{"formula": "Zr3V2Si3C", "sg": "P63/mcm, hexagonal", "xc": "DFT-PBEsol", "bulk modulus B [GPa]": 181}